First-principles data

r²SCAN predicts that Cu4 Ga1 Lu1 (space group Cmmm) has a mass per unit volume of 9.480 g/cm3, an average nearest-neighbor distance of 2.545 Å, a cell length a of 4.970 Å, a b of 8.594 Å, a c-axis lattice parameter of 4.092 Å and an average Lu-site bond length (18 nearest neighbors) of 3.100 Å. HSE06 predicts that SrPbN2 (space group I-42d) has a mass per unit volume of 7.322 g/cm3, an average nearest-neighbor distance of 2.271 Å, a cell length a of 6.021 Å, a c-axis lattice parameter of 8.079 Å and an average Pb-site bond length (4 nearest neighbors) of 2.174 Å. r²SCAN gives Ge1 O8 Ti3 (space group Pmmm) a mass per unit volume of 4.692 g/cm3, an average nearest-neighbor distance of 1.927 Å, a cell length a of 2.924 Å, a b of 6.444 Å, a c-axis lattice parameter of 6.464 Å and an average Ti-site bond length (6 nearest neighbors) of 1.951 Å. r²SCAN gives Li2 Lu1 S3 Se1 Y1 (space group Pm) a mass per unit volume of 4.563 g/cm3, an average nearest-neighbor distance of 2.695 Å, a cell length a of 6.646 Å, a b of 3.901 Å, a c-axis lattice parameter of 6.770 Å and a lattice parameter β (conventional cell) of 110.1 °. r²SCAN gives Au2 Pt1 Y1 (space group P4/mmm) a mass per unit volume of 14.81 g/cm3, an average nearest-neighbor distance of 2.941 Å, a cell length a of 4.160 Å, a c-axis lattice parameter of 4.392 Å and an average Pt-site bond length (12 nearest neighbors) of 2.997 Å. r²SCAN predicts that Ga2 Ge5 La4 Si1 (space group C2) has a mass per unit volume of 6.399 g/cm3, an average nearest-neighbor distance of 2.674 Å, a cell length a of 6.289 Å, a b of 14.26 Å, a c-axis lattice parameter of 6.289 Å and a lattice parameter β (conventional cell) of 91.49 °. PBEsol predicts that Al1 Zn3 (space group I4/mmm) has a mass per unit volume of 6.275 g/cm3, an average nearest-neighbor distance of 2.750 Å, a cell length a of 3.889 Å, a c-axis lattice parameter of 7.807 Å and an average Zn-site bond length (12 nearest neighbors) of 2.753 Å. r²SCAN gives Ga1 In1 Pt2 (space group P4/mmm) a mass per unit volume of 14.67 g/cm3, an average nearest-neighbor distance of 2.708 Å, a cell length a of 3.090 Å, a c-axis lattice parameter of 6.812 Å and an average Pt-site bond length (13 nearest neighbors) of 2.887 Å.